Simulation summary

YLuSi$_2$O$_7$ in C2, no. 5 by mBEEF → electron effective mass m* 0.56 m0
Li2MgPbSe3S in P1 by B3LYP → atomic volume 26.5 Å3/atom